Calculated properties

According to PBE0-D3(BJ)//ωB97X-D3(BJ), the gas-phase dissociation Si(NEt2)(OMe)3 → Si(NEt2)(OMe)2 + OCH3 (remark: not checked against measurements) has a bond strength (BDE, 0 K) of 4.95 eV.
According to r2SCAN-D4//ωB97X-D3(BJ), the gas-phase dissociation Zn(OH)(dmap) → Zn(OH) + dmap (dmap: 1-dimethylamino-2-propoxo) (remark: not checked against measurements) has a bond strength (BDE, 0 K) of 3.89 eV.